DFT results

With r²SCAN, we obtain for substitutional lead on the indium site in cubic Ti₂NbIn [Fm-3m, no. 225] (1 in every 8 substituted) a lattice constant a of 6.601 Å, a mean dopant–neighbour distance over the 8 closest atoms of 2.882 Å and a relative change in mean atomic volume of 0.280 %.
Calculations on BaIrPtO6 [P312] with PBEsol (remark: doubtful) yield a heat of formation of -1.2 eV atom⁻¹.
Calculations on the (010) surface of Fe2Zr3Si4 [C2/m] (5.8 Å film) with PBEsol yield a workfunction of 4.4 eV.
Calculations on tetragonal Ti₅AgAl₄ [P4/mmm, no. 123] with r²SCAN yield a lattice constant a of 2.823 Å and a c lattice constant of 20.32 Å.